First-principles data

## TaVBr6 (P-31m)
r2SCAN+U+rVV10 results
mean Ta Bader volume: 13.1 Å³
mean V Bader volume: 11.4 Å³
mean Br Bader volume: 34.1 Å³